Simulation summary

PBEsol gives Mg2BeSe3 (Cc) a softest optical mode frequency at q = 0 (negative if unstable) of 61.51 cm-1.
MACE-MPA-0+D3(BJ) (machine-learned potential) gives monoclinic CsI2 (#12) (applied [010]–[100] shear of +2.25%) a softest optical mode frequency at q = 0 (negative if unstable) of 18.09 cm-1.
r²SCAN+D3(BJ)-ATM predicts that K2MgSnS4 (I-42m) (on the lattice of K2MgGeS4) has a softest optical mode frequency at q = 0 (negative if unstable) of 100.0 cm-1, an average ε∞ of 4.338, a static refractive index n(0) averaged over directions of 2.083 and a birefringence Δn (ne − no) of 0.136.
PBEsol gives CoNiGeSi (Pmn21) a softest optical mode frequency at q = 0 (negative if unstable) of 123.8 cm-1.
PET-MAD-S 1.6 (machine-learned potential) gives tetragonal Ba2Ag2SeTeF2 (#99) (biaxial ε∥ = +3%, (100) plane) a softest optical mode frequency at q = 0 (negative if unstable) of 42.83 cm-1.
r2SCAN predicts that hexagonal KCuTe (#194) has a softest optical mode frequency at q = 0 (negative if unstable) of 50.31 cm-1, a mean κ_lat (T = 300 K) of 3.002 W/(m K), an in-plane (⊥ c) lattice thermal conductivity at 300 K of 3.960 W/(m K), a κph ∥ c at 300 K of 1.086 W/(m K) and a κl,avg (300 K, no isotope scattering) of 3.048 W/(m K).
HSE12s predicts that LaAg2Ga2 (I4/mmm) has a softest optical mode frequency at q = 0 (negative if unstable) of 56.35 cm-1.
r²SCAN+rVV10 gives ZrHfS3Te (P3m1) a softest optical mode frequency at q = 0 (negative if unstable) of 18.26 cm-1.
r2SCAN gives Ti2FeSn3 (Cmmm) (remark: not the ground state; doubtful) a softest optical mode frequency at q = 0 (negative if unstable) of 82.27 cm-1.
HSE06+D3(BJ) predicts that PdNiTe4 (P2/m) (+6.75% shear strain between [001] and [010]) has a softest optical mode frequency at q = 0 (negative if unstable) of 79.45 cm-1.
PBEsol predicts that cubic Rh2AgSn (#225) has a softest optical mode frequency at q = 0 (negative if unstable) of 154.9 cm-1, a λep of 0.106 and an electron mean free path (EMFP) at 300 K of 31.34 nm.
PBEsol gives tetragonal MgNi (#123) a softest optical mode frequency at q = 0 (negative if unstable) of 278.2 cm-1.